r2SCAN+rVV10 predicts that a single Al adatom at a close-packed step of Cu(100) has a first-neighbor distance to Cu at the foot of the step of 2.44 Å, a q_Bader at the step foot of 1.08 e and a magnitude of the Hirshfeld spin moment at the step's foot of 0.00 μ_B.